First-principles data

Calculations on the (100) surface of CaPd4In2 in P42/mnm (3.9 Å film) with r2SCAN+rVV10 (remark: doubtful) yield a DOS within ~0.2 eV of E$_{F}$ of 0.414 states/eV per atom. With AM05, we obtain for a (110)-oriented surface of Mg$_{4}$ScZn$_{5}$ in P4/mmm, no. 123 (film thickness 9.2 Å) (remark: doubtful: the cells may differ in a second way, such as a distortion that only some of them made, so their differences needn't come from the stated change) a DOS within ~0.2 eV of E$_{F}$ of 0.459 states/eV per atom. Calculations on the (110) surface of Sc5Se4S in I4/m (12.0 Å film) with HISS+SOC yield a DOS within ~0.2 eV of E$_{F}$ of 0.335 states/eV per atom. With PBEsol, we obtain for Ti$_{6}$NO$_{2}$ in P$\bar{3}$1m, no. 162 a DOS within ~0.2 eV of E$_{F}$ of 0.671 states/eV per atom, a G$_{VRH}$ of 104.9 GPa, a VRH Young's modulus of 269.3 GPa, an elastic stiffness coefficient c$_{11}$ of 350.8 GPa, an elastic stiffness coefficient c$_{12}$ of 141.6 GPa and an elastic stiffness coefficient c$_{13}$ of 129.0 GPa. Calculations on a (100)-oriented film of Sc$_{3}$SiN (thickness ≈ 9 Å, indices referred to the ordered cell, In substituted for the outermost Sc) with HSE06 yield a DOS within ~0.2 eV of E$_{F}$ of 0.378 states/eV per atom. Calculations on a (001) film of IrNiO4 (about 10 Å thick (on the ordered crystal's own axes), with N for the outermost O) with LDA yield a DOS within ~0.2 eV of E$_{F}$ of 0.632 states/eV per atom and a maximum atom-resolved spin moment of 0.002 Bohr magnetons. Calculations on the (11-20) surface of Co4PdNi in P-6m2 (3.8 Å film) with PBEsol yield a DOS within ~0.2 eV of E$_{F}$ of 1.315 states/eV per atom, a spin polarization ratio near the Fermi energy of -72.23 % and a maximum atom-resolved spin moment of 1.986 Bohr magnetons. Calculations on a (11$\bar{2}$0)-oriented surface of Sr$_{2}$PdCuAs$_{2}$ in P$\bar{6}$m2, no. 187 (film thickness 8.4 Å) with HSE06 yield a DOS within ~0.2 eV of E$_{F}$ of 0.251 states/eV per atom.